Calculations on SrSiP2 in P3m1 with LDA yield a mean Fermi velocity of 2.050 10⁵ m/s.